Within r²SCAN, Pd5Ca in P6/mmm, no. 191 is found to have a DOS within ~0.2 eV of E_F of 0.856 states/eV per atom, a Voigt–Reuss–Hill shear modulus of 53.63 GPa, an E_Hill of 141.3 GPa, a single-crystal elastic constant C11 of 187.9 GPa, a single-crystal elastic constant C12 of 90.17 GPa and a single-crystal elastic constant C13 of 92.29 GPa.